Rb4PbBr6 [R-3c] by r²SCAN with spin–orbit coupling => energy separation of the spin-split valence bands 0.00 meV, VB spin-splitting coefficient α 0.00 eV Å, CB spin splitting 0.00 meV, spin-splitting parameter α of the conduction band 0.00 eV Å
AcH$_2$Br [P$\bar{3}$m1] by r²SCAN with spin–orbit coupling => energy separation of the spin-split valence bands 0.00 meV, VB spin-splitting coefficient α 0.00 eV Å, CB spin splitting 0.00 meV, spin-splitting parameter α of the conduction band 0.00 eV Å
CaTaAsO$_6$ [P$\bar{3}$1c] by r²SCAN with spin–orbit coupling => energy separation of the spin-split valence bands 0.00 meV, VB spin-splitting coefficient α 0.00 eV Å, CB spin splitting 0.00 meV, spin-splitting parameter α of the conduction band 0.00 eV Å
Tl$_2$InPaCl$_8$ [P2/m] by r²SCAN with spin–orbit coupling => energy separation of the spin-split valence bands 0.00 meV, VB spin-splitting coefficient α 0.00 eV Å, CB spin splitting 0.00 meV, spin-splitting parameter α of the conduction band 0.00 eV Å
tetragonal HgK2SnTe4 [I-42m] by r²SCAN with spin–orbit coupling => energy separation of the spin-split valence bands 20 meV, CB spin splitting 6 meV, spin-splitting parameter α of the conduction band 0.26 eV Å
KCu$_2$IBrCl [P2$_1$/m] by r²SCAN with spin–orbit coupling => energy separation of the spin-split valence bands 0.00 meV, VB spin-splitting coefficient α 0.00 eV Å, CB spin splitting 0.00 meV, spin-splitting parameter α of the conduction band 0.00 eV Å
Cs4Mg3Cl10 [I4/mmm] by r²SCAN with spin–orbit coupling => energy separation of the spin-split valence bands 0.00 meV, VB spin-splitting coefficient α 0.00 eV Å, CB spin splitting 0.00 meV, spin-splitting parameter α of the conduction band 0.00 eV Å
lithium yttrium iodide [C2] by r²SCAN with spin–orbit coupling => energy separation of the spin-split valence bands 0.00 meV, CB spin splitting 0.00 meV
BaSrPb$_2$Br$_8$ [Pmmm] by r²SCAN with spin–orbit coupling => energy separation of the spin-split valence bands 0.00 meV, VB spin-splitting coefficient α 0.00 eV Å, CB spin splitting 0.00 meV, spin-splitting parameter α of the conduction band 0.00 eV Å
BaLuHO$_2$ [P3$_2$21] by r²SCAN with spin–orbit coupling => energy separation of the spin-split valence bands 0.00 meV, CB spin splitting 12 meV
PtAu$_2$F$_6$ [P2$_1$/c] by r²SCAN with spin–orbit coupling => energy separation of the spin-split valence bands 0.00 meV, VB spin-splitting coefficient α 0.00 eV Å, CB spin splitting 0.00 meV, spin-splitting parameter α of the conduction band 0.00 eV Å
C$_6$H$_{13}$Cl$_2$NO$_5$ [P2$_1$] by r²SCAN with spin–orbit coupling => energy separation of the spin-split valence bands 3 meV, CB spin splitting 0.00 meV